DFT-PBEsol gives ordered GaAs0.8Sb0.2 (space group Imm2) (remark: without LO-TO splitting) a top optical phonon of 266 cm⁻¹.
PBE0@PBE gives a sheet of MgCdI4 (space group C2/m) (2 layers) a computed band gap of 3.96 eV.
DFT (LDA) gives a sheet of beta-GaS (space group P63/mmc) (2 layers) (remark: doubtful) a mean electron mass of 0.20 electron masses.
DFT-PBEsol predicts that Zn2BVAs4 (space group I-4) has a lowest optical phonon at the zone centre (negative if imaginary) of 53.78 cm⁻¹.
DFT-PBE gives ordered Mg3Sb1.5As0.5 (space group Cm) a mean distance from Sb to its 7 nearest neighbours of 2.959 Å and a mean distance from As to its 7 nearest neighbours of 2.863 Å.
DFT-r2SCAN gives a two-dimensional crystal of paraguanajuatite (Bi2Se3) (2 layers) an ionization potential of 5.74 eV.
DFT-PBEsol predicts that WSiC2 (space group R3m) (remark: without LO-TO splitting) has a top optical phonon of 781 cm⁻¹.
DFT-PBE gives a (11-20) slab of MgSiN2 (space group P3m1) (7.8 Å film) an electron affinity of 3.12 eV.